Simulation summary

According to r²SCAN with independent particles and r²SCAN's gap, Mn7CuSi13 (No. 9) (gap: own, wavelength: 2000, thickness: 500) has a spread of the onset of absorption between polarisations of 0.04 eV, an absorption coefficient at 2000 nm of 0.00 per μm, a limiting solar efficiency of a film 500 nm thick of 14.9 % and an electronic permittivity by independent particles of 25.59.
At the r²SCAN with independent particles and HSE06's gap level, KNbO2 (No. 194) shows a spread of the onset of absorption between polarisations of 0.97 eV.
According to r²SCAN with independent particles and HSE06's gap, Na4ZnPCl3 (No. 194) (gap: HSE06, wavelength: 589, thickness: 500) has a spread of the onset of absorption between polarisations of 2.54 eV, an absorption coefficient at 589 nm of 0.00 per μm, a limiting solar efficiency of a film 500 nm thick of 13.1 % and an electronic permittivity by independent particles of 3.92.
According to r²SCAN with independent particles and HSE06's gap, LiSiC2 (P-3m1) (gap: HSE06, wavelength: 589, thickness: 500) has a spread of the onset of absorption between polarisations of 1.18 eV, an absorption coefficient at 589 nm of 0.00 per μm, a limiting solar efficiency of a film 500 nm thick of 11.5 % and an electronic permittivity by independent particles of 5.28.
At the r²SCAN+rVV10 with independent particles and G0W0's gap level, HgGaBSe4 (I-4) (gap: G0W0, wavelength: 589, thickness: 500) shows a spread of the onset of absorption between polarisations of 0.23 eV, an absorption coefficient at 589 nm of 0.00 per μm, a limiting solar efficiency of a film 500 nm thick of 14.1 % and an electronic permittivity by independent particles of 7.23.
According to an independent-particle absorption spectrum (r²SCAN, shifted to G0W0's gap), LaOS (No. 12) has a spread of the onset of absorption between polarisations of 0.18 eV and a calculated height of the onset of absorption above the band gap of 0.35 eV.
At the r²SCAN with independent particles and HSE06's gap level, NaMg4AlP4 (No. 12) (gap: HSE06, wavelength: 450, thickness: 500) shows a spread of the onset of absorption between polarisations of 0.65 eV, an absorption coefficient at 450 nm of 4.26 per μm, a limiting solar efficiency of a film 500 nm thick of 19.4 % and an electronic permittivity by independent particles of 7.67.
According to r²SCAN with independent particles and G0W0's gap, ZnSc2Se4 (No. 62) (gap: G0W0, wavelength: 589, thickness: 500) has a spread of the onset of absorption between polarisations of 0.35 eV, an absorption coefficient at 589 nm of 0.00 per μm, a limiting solar efficiency of a film 500 nm thick of 5.9 % and an electronic permittivity by independent particles of 6.90.
According to r²SCAN with independent particles and HSE06's gap, NaNbO2 (P63/mmc) has a spread of the onset of absorption between polarisations of 0.34 eV.
According to r²SCAN with independent particles and HSE06's gap, Zn2SiO4 (zinc silicate) (No. 122) (gap: HSE06, wavelength: 589, thickness: 500) has a spread of the onset of absorption between polarisations of 0.05 eV, an absorption coefficient at 589 nm of 0.00 per μm, a limiting solar efficiency of a film 500 nm thick of 0.0 %, an electronic permittivity by independent particles of 3.00 and a Abbe number of 51.8.
At the r²SCAN with independent particles and G0W0's gap level, TiNbSbO6 (No. 5) (gap: G0W0, wavelength: 589, thickness: 500) shows a spread of the onset of absorption between polarisations of 0.30 eV, an absorption coefficient at 589 nm of 0.00 per μm, an electronic permittivity by independent particles of 5.29 and a Abbe number of 20.6.
According to r²SCAN with independent particles and HSE06's gap, Na7Sn2I11 (C2/m) (gap: HSE06, wavelength: 589, thickness: 500) has a spread of the onset of absorption between polarisations of 1.19 eV, an absorption coefficient at 589 nm of 0.00 per μm, a limiting solar efficiency of a film 500 nm thick of 17.8 % and an electronic permittivity by independent particles of 4.48.
According to r²SCAN+rVV10 with independent particles and HSE06's gap, Cu6W5S10I6 (No. 1) (gap: HSE06, wavelength: 589, thickness: 500) has a spread of the onset of absorption between polarisations of 0.14 eV, an absorption coefficient at 589 nm of 0.02 per μm, a limiting solar efficiency of a film 500 nm thick of 8.9 % and an electronic permittivity by independent particles of 7.53.
At the r²SCAN with independent particles and HSE06's gap level, Sn3SeS2 (P21/c) (gap: HSE06, wavelength: 1550, thickness: 500) shows a spread of the onset of absorption between polarisations of 0.20 eV, an absorption coefficient at 1550 nm of 0.00 per μm, a limiting solar efficiency of a film 500 nm thick of 23.0 % and an electronic permittivity by independent particles of 11.61.
According to r²SCAN with independent particles and HSE06's gap, Ra5Ba3Te8I8 (No. 8) (gap: HSE06, wavelength: 589, thickness: 500) has a spread of the onset of absorption between polarisations of 1.51 eV, an absorption coefficient at 589 nm of 40.95 per μm, a limiting solar efficiency of a film 500 nm thick of 29.9 % and an electronic permittivity by independent particles of 7.07.
At the r²SCAN with independent particles and G0W0's gap level, K4TaSe4F (P-43m) (gap: G0W0, wavelength: 589, thickness: 500) shows a spread of the onset of absorption between polarisations of 0.00 eV, an absorption coefficient at 589 nm of 0.00 per μm, an electronic permittivity by independent particles of 3.42 and a Abbe number of 18.7.
According to r²SCAN+rVV10 with independent particles and HSE06's gap, Li11Si6As5Te22 (No. 1) (gap: HSE06, wavelength: 589, thickness: 30) has a spread of the onset of absorption between polarisations of 0.07 eV, an absorption coefficient at 589 nm of 19.33 per μm, a limiting solar efficiency of a film 30 nm thick of 18.5 % and an electronic permittivity by independent particles of 12.16.
According to r²SCAN with independent particles and HSE06's gap, LiBaYTe3 (No. 63) (gap: HSE06, wavelength: 589, thickness: 500) has a spread of the onset of absorption between polarisations of 0.28 eV, an absorption coefficient at 589 nm of 0.09 per μm, a limiting solar efficiency of a film 500 nm thick of 12.5 % and an electronic permittivity by independent particles of 6.76.
According to r²SCAN+rVV10 with independent particles and HSE06's gap, SrCaTi2O6 (No. 26) (gap: HSE06, wavelength: 589, thickness: 500) has a spread of the onset of absorption between polarisations of 0.04 eV, an absorption coefficient at 589 nm of 0.00 per μm, a limiting solar efficiency of a film 500 nm thick of 0.0 %, an electronic permittivity by independent particles of 4.89 and a Abbe number of 20.5.
At the r²SCAN+rVV10 with independent particles and G0W0's gap level, MgInCl3 (Pnma) (gap: G0W0, wavelength: 230, thickness: 500) shows a spread of the onset of absorption between polarisations of 1.19 eV, an absorption coefficient at 230 nm of 16.74 per μm, an electronic permittivity by independent particles of 3.72 and a Abbe number of 22.5.
At the r²SCAN with independent particles and r²SCAN's gap level, Ca4N2S (No. 227) (gap: own, wavelength: 589, thickness: 500) shows a spread of the onset of absorption between polarisations of 0.00 eV, an absorption coefficient at 589 nm of 0.00 per μm, a limiting solar efficiency of a film 500 nm thick of 5.7 % and an electronic permittivity by independent particles of 4.78.
According to r²SCAN+D4 with independent particles and HSE06's gap, ThTe2Br2 (No. 12) has a spread of the onset of absorption between polarisations of 0.92 eV.
According to r²SCAN+D4 with independent particles and HSE06's gap, ThTe2BrCl (No. 2) has a spread of the onset of absorption between polarisations of 0.99 eV.
At the r²SCAN with independent particles and HSE06's gap level, Zn3Al4Zr3N10 (No. 160) (gap: HSE06, wavelength: 589, thickness: 500) shows a spread of the onset of absorption between polarisations of 0.18 eV, a limiting solar efficiency of a film 500 nm thick of 1.0 % and an electronic permittivity by independent particles of 5.98.
At the r²SCAN with independent particles and HSE06's gap level, scheelite-type potassium perrhenate (gap: HSE06, wavelength: 589, thickness: 500) shows a spread of the onset of absorption between polarisations of 0.03 eV, an absorption coefficient at 589 nm of 0.00 per μm, an electronic permittivity by independent particles of 3.35 and a Abbe number of 31.4.
According to r²SCAN+rVV10 with independent particles and HSE06's gap, Rb2ZnO2 (No. 139) (gap: HSE06, wavelength: 291, thickness: 500) has a spread of the onset of absorption between polarisations of 0.03 eV, an absorption coefficient at 291 nm of 0.35 per μm, an electronic permittivity by independent particles of 2.89 and a Abbe number of 25.8.
According to r²SCAN with independent particles and HSE06's gap, BaSn2Te2S (Imm2) (gap: HSE06, wavelength: 589, thickness: 500) has a spread of the onset of absorption between polarisations of 0.57 eV, an absorption coefficient at 589 nm of 61.15 per μm, a limiting solar efficiency of a film 500 nm thick of 23.1 % and an electronic permittivity by independent particles of 16.73.
At the an independent-particle absorption spectrum (r²SCAN, shifted to G0W0's gap) level, La2O2S (Amm2) shows a spread of the onset of absorption between polarisations of 0.40 eV and a calculated height of the onset of absorption above the band gap of 0.58 eV.
According to PBEsol with independent particles and HSE06's gap, K4MgMoN4 (I222) (gap: HSE06, wavelength: 589, thickness: 500) has a spread of the onset of absorption between polarisations of 0.61 eV, an absorption coefficient at 589 nm of 0.00 per μm, a limiting solar efficiency of a film 500 nm thick of 2.5 %, an electronic permittivity by independent particles of 4.50 and a Abbe number of 14.1.
According to r²SCAN with independent particles and HSE06's gap, LiIn2SbS2 (I-4m2) (gap: HSE06, wavelength: 589, thickness: 500) has a spread of the onset of absorption between polarisations of 0.58 eV, an absorption coefficient at 589 nm of 7.07 per μm, a limiting solar efficiency of a film 500 nm thick of 20.9 % and an electronic permittivity by independent particles of 7.91.
At the r²SCAN with independent particles and HSE06's gap level, In3SnPSe3 (No. 156) shows a spread of the onset of absorption between polarisations of 0.86 eV.
At the r²SCAN+rVV10 with independent particles and HSE06's gap level, MgGe2As2S2 (No. 164) (gap: HSE06, wavelength: 589, thickness: 500) shows a spread of the onset of absorption between polarisations of 0.57 eV, an absorption coefficient at 589 nm of 3.03 per μm, a limiting solar efficiency of a film 500 nm thick of 22.1 % and an electronic permittivity by independent particles of 8.43.